* CoAuAgPb (R-3m, #166), P = 5 GPa: GGA-PBE net magnetization 0.34 μB/atom
* Y2Co2AlAs (P4mm, #99): GGA-PBE net magnetization 0.10 μB/atom